Computed values

tetragonal Mn5Pd4Au intermetallic in P4/mmm, no. 123 by r2SCAN → minimum Mn–Pd interatomic distance 2.71 Å, minimum Mn–Au interatomic distance 2.82 Å